Calculated properties

Crystal; Symmetry; Method; Result
trigonal BiGa2Au; P-3m1; DFT-PBE; formation energy -0.10 eV/atom
tetragonal Mn2CsAsPo; I4mm; PBE0; band gap by PBE0 2.44 eV
triclinic HP2O2F3; P-1; r2SCAN+D4; formation energy -2.00 eV/atom
cubic MnNiBa2O6; Fm-3m; r2SCAN+U; formation energy -2.04 eV/atom